{"compound": "6-atom Cu cluster on TiN(111) terminated by a complete F layer at the positions of the next N layer", "system": "most stable configuration found, no reaction with the surface", "method": "RPBE", "remark": "the same calculation in r2SCAN+rVV10 missed its lab check; the program warned about an electronic state; an idealized termination", "energy to detach one atom as an isolated adatom [eV]": 2.57}
{"compound": "4-atom Mo cluster on α-cristobalite SiO2(101) at 4.9 F nm⁻²", "system": "most stable configuration found, no reaction with the surface", "method": "PBEsol", "remark": "the same calculation in r2SCAN+rVV10 missed its lab check; rests on an intact structure that is metastable against reacting with the surface; the program warned about an electronic state", "energy to detach one atom as an isolated adatom [eV]": 5.34}